Computed values

Task: estimate the ωB97X-D3(BJ) result for the isolated-molecule (gas-phase) reaction Zr(N(CH₃)₂)4 + N₂H₄ → Zr(N(CH₃)₂)3(NH₂NH) + HN(CH₃)₂.
Answer: 298 K reaction entropy at 1 bar 5.7 J/(mol K) and vibrational zero-point term in ΔrH 2.7 kJ mol⁻¹

Task: estimate the PBEsol on HSE06 geometries result for the (Ga_Hf + Ti_Hf) complex in hafnium zirconate (space group Pc) (polar orthorhombic phase, Hf and Zr in alternate (001) planes, charge 0, spin 1/2, about C1 symmetry, nucleus: Zr with 7 O at 2.03 to 2.29 Å, 3.53 Å from the atom with the most spin) (remark: not checked against measurements; a lower, rearranged state exists).
Answer: CQ(⁹¹Zr) -27.9 MHz

Q: What does r2SCAN on HSE06 geometries give for the (Al_Y + Al_Y) complex in C-type yttrium(III) oxide (charge -1, spin 1/2, on the Y site with 6 O at a mean 2.28 Å and the Y site with 6 O at a mean 2.28 Å, about C1 symmetry, nucleus: O with 1 Al at 1.86 Å and 3 Y at 2.37 to 2.40 Å, 2.4 Å from the atom with the most spin)?
A: The ¹⁷O quadrupole coupling constant is -2.04 MHz and the atomic spin population (Voronoi partitioning) is 0.047 electrons.

Task: estimate the HISS result for fluorine incorporated in place of oxygen in the amorphous Ga₂O₃ network (O site, first coordination shell in the undefected structure: 3 Ga at 1.84, 1.84, 1.91 Å) (remark: a learned potential made the glass; not checked against measurements; one site in one model; one of its charges may have a lower form; may include the glass's own relaxation; the ion has left its site, so it's more like an interstitial near a neutral vacancy; includes a lasting rearrangement of the glass).
Answer: (1-/1+) defect level below the bottom of the conduction band 0.49 eV

Task: estimate the HSE06 on r2SCAN+rVV10 geometries result for wurtzite GaN with Ca on 12.5% of the cation sites and Ge on 12.5% of the cation sites (stress-free, one quasi-random Ga36Ca6Ge6N48 cell) (remark: this method missed its lab check).
Answer: calculated VBM–CBM gap (counting any defect levels) 2.21 eV

Task: estimate the PBEsol on r2SCAN geometries result for an Co atom dissolved interstitially in amorphous Na₂Si₂O₅ (q = 0, cell-to-cell mean) (remark: not checked against measurements; a learned potential made the glass; an electronic state is unsure; a lower path may be missing).
Answer: barrier for 10 Å migration out of its deepest site 1.99 eV

Q: What does harmonic transition-state theory on RPBE//rev-vdW-DF2 give for the reaction Al(C2H5)3* → Al(C2H5)2* + C2H5* on Al/Co-terminated CoAl(110) precovered with 14.3 Al per nm² (0.91 nm² cell) (remark: an adsorbed state may be short-lived; it may split as it lands; the saddle has no imaginary mode on a rigid slab; may be too fast, as any rise to the separated fragments isn't counted)?
A: The decadic logarithm of the forward rate coefficient in s⁻¹ at 200 °C is 12.9, the decadic logarithm of the forward rate coefficient in s⁻¹ at 300 °C is 12.8 and the decadic logarithm of the forward rate coefficient in s⁻¹ at 400 °C is 12.8.

Task: estimate the DFT-r2SCAN result for P on Si's site with added H near the interface of nitrided SiO2 on the polar faces of 4H-SiC (0.7 Å from interface 1 into the 4H-SiC, Si-face (0001) 4H-SiC in contact with nitrided SiO₂) (remark: one site in one model; not checked against measurements).
Answer: H binding energy Eb (vs. free atom, positive = bound, EF at the 4H-SiC VBM) 2.82 eV, binding energy with respect to free atomic hydrogen for a mid-gap Fermi level in 4H-SiC (positive means favourable) 3.03 eV and energy cost of removing the bound H as a free atom with EF at the conduction band edge of 4H-SiC 4.33 eV